Simulation summary

| crystal | symmetry | method | result |
|---|---|---|---|
| InSiTe | R3̄m | r2SCAN+rVV10 | 1D u_rms(In) at 0 K 0.043 Å; 1D u_rms(Si) at 0 K 0.053 Å; 1D u_rms(Te) at 0 K 0.043 Å |
| Al₂Mn₃Si₃ | P1̄ | r2SCAN | 1D u_rms(Mn) at 0 K 0.038 Å; 1D u_rms(Al) at 0 K 0.054 Å; 1D u_rms(Si) at 0 K 0.049 Å |
| CoNb₄Ni | I422 | r2SCAN | 1D u_rms(Nb) at 0 K 0.036 Å; 1D u_rms(Co) at 0 K 0.039 Å; 1D u_rms(Ni) at 0 K 0.038 Å |
| AsNiSe | P2₁3 | r2SCAN | 1D u_rms(Ni) at 0 K 0.041 Å; 1D u_rms(As) at 0 K 0.039 Å; 1D u_rms(Se) at 0 K 0.038 Å |
| GeSi | Pmma | r2SCAN | 1D u_rms(Ge) at 0 K 0.040 Å; 1D u_rms(Si) at 0 K 0.048 Å |
| CoHfP | Pnma | r2SCAN | 1D u_rms(Hf) at 0 K 0.027 Å; 1D u_rms(Co) at 0 K 0.038 Å; 1D u_rms(P) at 0 K 0.042 Å |
| Al₂SSi | I4̄2d | r2SCAN | 1D u_rms(Al) at 0 K 0.055 Å; 1D u_rms(Si) at 0 K 0.052 Å; 1D u_rms(S) at 0 K 0.051 Å |
| FeSiY | P4/nmm | r2SCAN | 1D u_rms(Y) at 0 K 0.038 Å; 1D u_rms(Fe) at 0 K 0.044 Å; 1D u_rms(Si) at 0 K 0.050 Å |
| CuS₂Sc | C2/m | r2SCAN | 1D u_rms(Cu) at 0 K 0.051 Å; 1D u_rms(Sc) at 0 K 0.047 Å; 1D u_rms(S) at 0 K 0.049 Å |
| Ba3CoSb2O9 | P-3m1 | r2SCAN+U | 1D u_rms(Ba) at 0 K 0.034 Å; 1D u_rms(Co) at 0 K 0.040 Å; 1D u_rms(Sb) at 0 K 0.028 Å; 1D u_rms(O) at 0 K 0.060 Å |
| dysprosium cobaltite | Pnma | r2SCAN+U | 1D u_rms(Dy) at 0 K 0.029 Å; 1D u_rms(Co) at 0 K 0.032 Å; 1D u_rms(O) at 0 K 0.051 Å |
| As₆BaPt₄ | C2/c | r2SCAN | 1D u_rms(Ba) at 0 K 0.039 Å; 1D u_rms(Pt) at 0 K 0.029 Å; 1D u_rms(As) at 0 K 0.035 Å |
| γ-titanium monohydride | P4₂/mmc | r2SCAN | 1D u_rms(Ti) at 0 K 0.045 Å; 1D u_rms(H) at 0 K 0.116 Å |
| AlAs₂K₂Na | Ibam | r2SCAN+rVV10 | 1D u_rms(K) at 0 K 0.066 Å; 1D u_rms(Na) at 0 K 0.068 Å; 1D u_rms(Al) at 0 K 0.054 Å; 1D u_rms(As) at 0 K 0.046 Å |
| Co₂PtS₄ | Fd3̄m | r2SCAN | 1D u_rms(Co) at 0 K 0.039 Å; 1D u_rms(Pt) at 0 K 0.031 Å; 1D u_rms(S) at 0 K 0.045 Å |
| SmCdGa | P-62m | r2SCAN | 1D u_rms(Sm) at 0 K 0.035 Å; 1D u_rms(Cd) at 0 K 0.041 Å; 1D u_rms(Ga) at 0 K 0.043 Å |
| GaHf₅Sn₃ | P6₃/mcm | r2SCAN | 1D u_rms(Hf) at 0 K 0.031 Å; 1D u_rms(Ga) at 0 K 0.039 Å; 1D u_rms(Sn) at 0 K 0.034 Å |
| CaHg₂ | P6/mmm | r2SCAN | 1D u_rms(Ca) at 0 K 0.059 Å; 1D u_rms(Hg) at 0 K 0.042 Å |
| CuSSe₂SrY | Cmcm | r2SCAN | 1D u_rms(Sr) at 0 K 0.047 Å; 1D u_rms(Y) at 0 K 0.040 Å; 1D u_rms(Cu) at 0 K 0.052 Å; 1D u_rms(Se) at 0 K 0.042 Å; 1D u_rms(S) at 0 K 0.050 Å |
| BaF₄Sr | I4₁/amd | r2SCAN | 1D u_rms(Ba) at 0 K 0.036 Å; 1D u_rms(Sr) at 0 K 0.040 Å; 1D u_rms(F) at 0 K 0.065 Å |
| B₂Fe₃U | P6/mmm | r2SCAN | 1D u_rms(U) at 0 K 0.029 Å; 1D u_rms(Fe) at 0 K 0.040 Å; 1D u_rms(B) at 0 K 0.058 Å |
| BaP₂Rh₂ | I4/mmm | r2SCAN | 1D u_rms(Ba) at 0 K 0.041 Å; 1D u_rms(Rh) at 0 K 0.035 Å; 1D u_rms(P) at 0 K 0.048 Å |
| B₂K₂O₆Zr | R3̄m | r2SCAN | 1D u_rms(K) at 0 K 0.057 Å; 1D u_rms(Zr) at 0 K 0.034 Å; 1D u_rms(B) at 0 K 0.053 Å; 1D u_rms(O) at 0 K 0.061 Å |
| HfO₅Y₂ | Pnma | r2SCAN | 1D u_rms(Y) at 0 K 0.035 Å; 1D u_rms(Hf) at 0 K 0.027 Å; 1D u_rms(O) at 0 K 0.056 Å |